Compound, Space group, Case, Theory, V/N [Å³ per atom]
tetragonal ZnTiCo6C2, P4/mmm, -, MACE-MPA-0 (machine-learned potential), 10.4
monoclinic Ta2Nb5C7, C2/m, "C2/m ordering, 33% unlike pairs", DFT-PBE, 11.2
cubic ZrCu, Pm-3m, (001)-plane biaxial strain: -0.75%, DFT-r2SCAN, 17.2
rhombohedral Ga3NO3, R-3m, -1% [11-20] uniaxial strain, GFN1-xTB (tight binding), 11.3